Simulation summary

compound	space group	functional	elastic stiffness constant C$_{44}$ [GPa]	Hill-averaged Poisson ratio	longitudinal wave velocity of the polycrystalline aggregate [km/s]	S-wave velocity of the polycrystalline material [km/s]	Θ$_{D}$ (elastic) [K]
ZrPtGe	#189	MACE-MPA-0 (machine-learned potential)	91.90	0.324	4.619	2.357	302.8
chalcopyrite magnesium germanium arsenide	-	PBEsol	36.26	0.310	4.661	2.445	279.7
KNaLiAs	R3m	PBEsol	6.44	0.224	3.820	2.278	248.4
Mg$_{2}$Hg$_{2}$ZnSe$_{5}$	#160	PET-OMat-S (machine-learned potential)	15.07	0.333	3.519	1.761	194.2